Computed values

Calculations on an O vacancy in amorphous InGaZnO4 of low density (5.53 g/cm³) (168-atom sample no. 2) with HISS + transition-state theory with r2SCAN prefactors (remark: a learned potential made the glass; not checked against measurements) yield an activation energy of the defect's diffusivity at charge +2, 100 to 400 °C of 1.82 eV and a log10 of the pre-exponential factor of the diffusion coefficient in cm²/s, q = +2, from 100 to 400 °C of 0.2.